{"compound": "InP", "space_group": "P63mc", "system": "prismatic stacking fault on (11-20), with a shift of 1/2[1-101]", "method": "HSE06 on r2SCAN geometries", "remark": "not checked against measurements", "planar fault energy [mJ/m²]": 386}
{"compound": "Al3Sc", "space_group": "Pm-3m, cubic", "system": "coherent (111) twin boundary, εzz = −3% (z ∥ plane normal), enthalpy at the corresponding fixed σzz", "method": "PBEsol on r2SCAN geometries", "remark": "not checked against measurements", "planar fault energy [mJ/m²]": 50.8}
{"compound": "InAs", "space_group": "F-43m, cubic", "system": "antiphase boundary with (110) as its boundary plane, after in-plane rigid-body translation from the ideal structure, 3% tensile strain normal to the plane, including work against the constant stress", "method": "LDA on r2SCAN geometries", "remark": "not checked against measurements", "planar fault energy [mJ/m²]": 359}
{"compound": "SiC", "space_group": "F-43m, cubic", "system": "(111) ISF", "method": "r2SCAN", "planar fault energy [mJ/m²]": 17.1, "unrelaxed fault energy [mJ/m²]": 18.9}